formula; system; theory; remark; S_gas − S_solid at 298 K and 1 bar [J/(mol K)]
solid Fe2(C3H6Se2)(CO)6 (C3H6Se2 has SMILES [Se-]CCC[Se-]); molecular crystal, space group P21, 2 formula units per primitive cell, an ordered model of a disordered crystal; rev-vdW-DF2; "this method missed its lab check on differences between like compounds; probably too high, as the crystal has no thermal expansion or disorder"; 230
solid Tl(acac); molecular crystal, space group Iba2, 4 formula units per primitive cell; rev-vdW-DF2; "this method missed its lab check on differences between like compounds; probably too high, as the crystal has no thermal expansion or disorder"; 196
the sublimation Ga2(tBu)4(CH5N2)2(s) → Ga2(tBu)4(CH5N2)2(g) (CH5N2 has SMILES C[N-]N); molecular crystal, space group P21/c, 2 formula units per primitive cell, hypothetical packing copied from the Al analogue, an ordered model of a disordered crystal; rev-vdW-DF2; "this method missed its lab check on differences between like compounds; probably too high, as the crystal has no thermal expansion or disorder"; 235
solid Hg(SiMe3)2; molecular crystal, space group Ccce, 4 formula units per primitive cell; rev-vdW-DF2; "this method missed its lab check on differences between like compounds; probably too high, as the crystal has no thermal expansion or disorder; a very soft mode may overstate the entropy and pressure"; 206